Computed values

Within HSE06 + SOC, hole transport in vacancy-ordered double perovskite rubidium hexabromopalladate(IV) is found to have a Seebeck coefficient at 300 K (doping 1e+18 per cm³) of 626 μV/K, a Seebeck coefficient at 300 K (doping 1e+19 per cm³) of 429 μV/K, a Seebeck coefficient at 300 K (doping 1e+20 per cm³) of 244 μV/K and a Seebeck coefficient at 300 K (doping 1e+21 per cm³) of 105 μV/K.

Electron transport in CaIrIn4 [Pmma] was studied in r2SCAN + SOC (remark: The undoped crystal's own electrons and holes change the coefficient by 10 μV/K or more up to 10²¹ per cm³ at 300 K, up to 10²¹ at 600 K and up to 10²¹ at 900 K, and the second set's often at heavier doping and lower temperature too. Those values, of which some even have their sign reversed, hang on the overlap, and on giving electrons and holes the same relaxation time. HSE06 gives these bands no gap), where its Seebeck coefficient at 300 K (doping 1e+18 per cm³) equals 1 μV/K, its Seebeck coefficient at 300 K (doping 1e+19 per cm³) equals 1 μV/K and its Seebeck coefficient at 300 K (doping 1e+21 per cm³) equals 4 μV/K.

Hole transport in cesium octahydridotriborate [Cmcm] was studied in HSE06 + SOC, where its Seebeck coefficient at 300 K (doping 1e+18 per cm³) equals 771 μV/K, its Seebeck coefficient at 300 K (doping 1e+19 per cm³) equals 573 μV/K, its Seebeck coefficient at 300 K (doping 1e+20 per cm³) equals 375 μV/K and its Seebeck coefficient at 300 K (doping 1e+21 per cm³) equals 179 μV/K.

Within HSE06 + SOC, hole transport in Ba2AlTe4 [P21/m] is found to have a Seebeck coefficient at 300 K (doping 1e+21 per cm³) of 3 μV/K.

Within HSE06 + SOC, hole transport in beryllium monosulfide [P63mc] is found to have a Seebeck coefficient at 300 K (doping 1e+18 per cm³) of 523 μV/K, a Seebeck coefficient at 300 K (doping 1e+19 per cm³) of 328 μV/K, a Seebeck coefficient at 300 K (doping 1e+20 per cm³) of 162 μV/K and a Seebeck coefficient at 300 K (doping 1e+21 per cm³) of 70 μV/K.

Electron transport in C6H10CdCl4N2 [P21/c] was studied in r2SCAN + SOC, where its Seebeck coefficient at 300 K (doping 1e+21 per cm³) equals -7 μV/K.

Electron transport in Bi3O4Cl [C2/c] was studied in r2SCAN + SOC, where its Seebeck coefficient at 300 K (doping 1e+21 per cm³) equals -33 μV/K.

Within r2SCAN + SOC, hole transport in 2H β-gallium monoselenide is found to have a Seebeck coefficient at 300 K (doping 1e+21 per cm³) of 28 μV/K.

Hole transport in Cu2CdGeSe2S2 [Fmm2] was studied in HSE06 + SOC, where its Seebeck coefficient at 300 K (doping 1e+18 per cm³) equals 501 μV/K, its Seebeck coefficient at 300 K (doping 1e+19 per cm³) equals 310 μV/K, its Seebeck coefficient at 300 K (doping 1e+20 per cm³) equals 159 μV/K and its Seebeck coefficient at 300 K (doping 1e+21 per cm³) equals 65 μV/K.

Hole transport in tantalum nickel sulfide [Cmcm] was studied in r2SCAN + SOC (remark: The undoped crystal's own electrons and holes change the coefficient by 10 μV/K or more up to 10²⁰ per cm³ at 300 K, up to 10²⁰ at 600 K and up to 10²¹ at 900 K, and the second set's often at heavier doping and lower temperature too. Those values, of which some even have their sign reversed, hang on the gap, and on giving electrons and holes the same relaxation time. r2SCAN usually makes a gap too narrow. HSE06 gives these bands a gap of 0.46 eV), where its Seebeck coefficient at 300 K (doping 1e+21 per cm³) equals 13 μV/K.

Electron transport in 14H-carborundum was studied in HSE06 + SOC, where its Seebeck coefficient at 300 K (doping 1e+18 per cm³) equals -480 μV/K, its Seebeck coefficient at 300 K (doping 1e+19 per cm³) equals -283 μV/K, its Seebeck coefficient at 300 K (doping 1e+20 per cm³) equals -108 μV/K and its Seebeck coefficient at 300 K (doping 1e+21 per cm³) equals -32 μV/K.

Electron transport in Sb2TeSe2 [R-3m] was studied in r2SCAN + SOC (remark: The undoped crystal's own electrons and holes change the coefficient by 10 μV/K or more up to 10¹⁸ per cm³ at 600 K and up to 10¹⁹ at 900 K, and the second set's often at heavier doping and lower temperature too. Those values hang on the gap, and on giving electrons and holes the same relaxation time. r2SCAN usually makes a gap too narrow. HSE06 gives these bands a gap of 0.50 eV), where its Seebeck coefficient at 300 K (doping 1e+19 per cm³) equals -212 μV/K and its Seebeck coefficient at 300 K (doping 1e+20 per cm³) equals -90 μV/K.

Within HSE06 + SOC, electron transport in BiTeSe3 [P21/m] is found to have a Seebeck coefficient at 300 K (doping 1e+18 per cm³) of 0 μV/K, a Seebeck coefficient at 300 K (doping 1e+19 per cm³) of 0 μV/K, a Seebeck coefficient at 300 K (doping 1e+20 per cm³) of 0 μV/K and a Seebeck coefficient at 300 K (doping 1e+21 per cm³) of -3 μV/K.

Within HSE06 + SOC, electron transport in Ba2TeSe3 [Immm] is found to have a Seebeck coefficient at 300 K (doping 1e+18 per cm³) of 0 μV/K, a Seebeck coefficient at 300 K (doping 1e+19 per cm³) of 0 μV/K and a Seebeck coefficient at 300 K (doping 1e+20 per cm³) of 1 μV/K.

Within HSE06 + SOC, hole transport in K2Zn(H2P2O7)2·2H2O [P-1] (remark: The holes are so heavy that they may hop rather than move in bands, which the calculation assumes) is found to have a Seebeck coefficient at 300 K (doping 1e+18 per cm³) of 747 μV/K, a Seebeck coefficient at 300 K (doping 1e+19 per cm³) of 549 μV/K, a Seebeck coefficient at 300 K (doping 1e+20 per cm³) of 351 μV/K and a Seebeck coefficient at 300 K (doping 1e+21 per cm³) of 156 μV/K.

Within r2SCAN + SOC, holes in Ag2S3 [Fdd2] (remark: The undoped crystal's own electrons and holes change the coefficient by 10 μV/K or more up to 10¹⁸ per cm³ at 900 K, and the second set's often at heavier doping and lower temperature too. Those values hang on the gap, and on giving electrons and holes the same relaxation time. r2SCAN usually makes a gap too narrow. HSE06 gives these bands a gap of 1.71 eV) is found to have a Seebeck coefficient at 300 K (doping 1e+21 per cm³) of 22 μV/K.